DFT results

According to r2SCAN meta-GGA, an O atom (bonded to 1 In and 3 Zn at 1.92 to 2.22 Å) in InGaZnO₄ (amorphous) (quenched, defect-free, sample ID 8) (remark: such values missed their lab check; a learned potential made the glass; the sign means little, as η is near 1) has an electric quadrupole coupling constant C_Q of the O-17 nucleus of -2.50 MHz and an asymmetry parameter of the nuclear quadrupole interaction of 0.95.